Computed values

HSE06 hybrid DFT predicts that a Cl dopant on a S site neighboring a Mo dopant on a W site in 2H-tungsten disulfide (space group P6_3/mmc, no. 194) (remark: at or just beyond a band edge in HSE06) has a trap level E_t − E_v (-/0) of 1.56 eV and a trap depth E_c − E_t (-/0) of -0.05 eV.

r2SCAN with HSE06 band edges gives a P dopant on a Si site in monoclinic Ag4CdSi2S7 (space group Cc, no. 9) (4a site (0.14, 0.19, 0.72), most favorable growth conditions for the defect) an E_form (E_F at midgap) of 0.74 eV.

r2SCAN meta-GGA gives the (101) tetragonal ErZnAsO surface (space group P4/nmm, no. 129) (outermost layer As, subsurface ZnO) a surface formation energy of 0.99 J/m^2.

HSE06 hybrid DFT predicts that the (110) orthorhombic K2CdPb surface (space group Cmcm, no. 63) (outermost layer K, subsurface Pb, from the bulk band edges) has an EA of 2.05 eV.

r2SCAN meta-GGA gives a neutral Cu monovacancy in stannite-type Cu2HgSnS4 (Cu-rich limit) an energy of formation of 0.77 eV.

r2SCAN meta-GGA predicts that the (110) cubic V6MnGa surface (space group Pm-3, no. 200) (outermost layer half a plane of V, subsurface 2 V and MnGa) has an outward shift δz of outer V atoms with respect to mid-slab of -0.20 Å.

r2SCAN meta-GGA gives the (001) facet of monoclinic AlVO4 (aluminum vanadate) (space group C2/m, no. 12) (outermost layer 2 O, subsurface Al, from the bulk band edges) an EA of 4.85 eV.

r2SCAN meta-GGA predicts that the (010) surface of MnIr6Al5 (space group Cmmm) (ending in Ir2Al2 over MnIr2Al) has an outward shift δz of outer Al atoms with respect to mid-slab of 0.10 Å and an outward shift δz of outer Ir atoms with respect to mid-slab of -0.11 Å.